crystal  symmetry  system  functional  result
MgCdGe2As4  I-4  interstitial Ag  the study of a defect (r2SCAN+rVV10, against HSE06's band edges)  ΔHf of the defect at EF = E_VBM + Eg/2 in its most favorable growth limit 1.40 eV; ΔEf of the interstitial (EF at mid-gap, μ of the pure element) 1.40 eV
yavapaiite-type BaSn(PO4)2  -  Si_P defect  the study of a defect (r2SCAN, against HSE06's band edges)  ΔHf of the defect at EF = E_VBM + Eg/2 in its most favorable growth limit 0.83 eV
rhombohedral Ba3Sc4O9  R-3m  Ag_i defect  the study of a defect (r2SCAN, against HSE06's band edges)  ΔHf of the defect at EF = E_VBM + Eg/2 in its most favorable growth limit 4.60 eV
rhombohedral La3SnO6  R-3  Ni_i defect  the study of a defect (r2SCAN, against HSE06's band edges)  ΔHf of the defect at EF = E_VBM + Eg/2 in its most favorable growth limit 1.29 eV; ΔEf of the interstitial (EF at mid-gap, μ of the pure element) 0.87 eV